DFT results

Calculations on Al1 Ge2 Na1 Si1 (P3m1) (temperature: 300) with Boltzmann equation in PET-MAD, on a structure that the potential relaxed and DFT didn't yield an average κL at room temperature (MLIP, BTE) of 3.61 W/(m K), a κL along the highest-κL direction (BTE, MLIP, 300 K) of 4.74 W/(m K), a Boltzmann-transport lattice thermal conductivity κl along the poorest-conducting direction at room temperature from a machine-learned force field of 1.36 W/(m K), an anisotropy factor κ_lat(max)/κ_lat(min) at room temperature from the BTE with MLIP force constants of 3.48, a mean phonon thermal conductivity κph at room temperature for isotopically pure material (Boltzmann transport, machine-learned force field) of 3.69 W/(m K) and an average fractional linewidth Γ/ω at room temperature from the phonon BTE with an ML potential of 2.31 %.